Simulation summary

Ti$_5$VC$_3$ (P31m)
functional: RPA@r²SCAN
formation energy: -0.60 eV atom⁻¹

Mo$_2$C (Pnnm)
functional: PBEsol
electronic DOS in a window of about ±0.2 eV centered on the Fermi energy: 0.560 states/eV per atom
Drude ħω_p (rms average over x, y and z): 6.086 eV
direction-averaged ρλ: 7.588 10⁻¹⁶ Ω m²

KRhTe$_2$ (R$\bar{3}$m)
functional: r2SCAN
softest optical mode frequency at q = 0 (negative if unstable): 89.23 1/cm
lattice thermal conductivity (κ$_{xx}$ + κ$_{yy}$ + κ$_{zz}$)/3 at 300 K: 3.558 W/(m·K)
κ$_L$ perpendicular to c at 300 K: 4.411 W/(m·K)
phonon thermal conductivity along the c-axis at 300 K: 1.852 W/(m·K)
average lattice thermal conductivity of the isotopically pure crystal at 300 K: 3.602 W/(m·K)

HfTaRh$_6$ (P4/mmm)
functional: BEEF-vdW
formation energy: -0.68 eV atom⁻¹

LaSc$_2$N (R$\bar{3}$m)
functional: MS-PBEl
average volume per atom: 21.0 Å3/atom

CdHgIn$_2$F$_{10}$ (P$\bar{1}$)
functional: SG4
effective mass of electrons: 0.47 mₑ

HgAlSF (P3m1)
functional: RPA@r²SCAN
formation energy: -1.66 eV atom⁻¹

VSe (P$\bar{6}$m2)
functional: r2SCAN
incompressibility: 144 GPa

MgTlBiCl$_6$ (P312), (11$\bar{2}$0) plane strained biaxially by -1.2%
functional: r²SCAN+rVV10+SOC
calculated E$_g$: 2.73 eV

FrCs3Pt2H4 (Amm2)
functional: PBEsol
average high-frequency dielectric constant: 5.296
static refractive index n(0) averaged over directions: 2.301

CaCuZn2 (R3m)
functional: PET-MAD-S 1.6 (machine-learned potential)
remark: without LO-TO splitting
highest phonon wavenumber at q = 0 (without LO–TO splitting): 220 1/cm

Rb2AgTlI4 (P2/m)
functional: PBEsol
effective mass of electrons: 0.41 mₑ

CsRbK2Cd4As4 (C2/m), +2.4% uniaxial strain along [001]
functional: BEEF-vdW
strain energy: 2.422 meV per atom
σ (uniaxial, tension positive): 1.119 GPa

YNbSe$_4$ (C2/c)
functional: PET-MAD-S 1.6 (machine-learned potential)
average volume per atom: 24.9 Å3/atom

CrB-type YGe (Cmcm), +0.8% biaxial strain in the (001) plane
functional: rSCAN
electronic DOS in a window of about ±0.2 eV centered on the Fermi energy: 0.451 states/eV per atom
mean magnitude of the group velocity on the Fermi surface: 5.014 10⁵ m/s
strain energy: 1.648 meV per atom
average of the two in-plane principal stresses (tension taken as positive): 1.422 GPa

ZrTiPd (P4/nmm), (001) plane strained biaxially by -0.8%
functional: HSE06
calculated E$_g$: 0.00 eV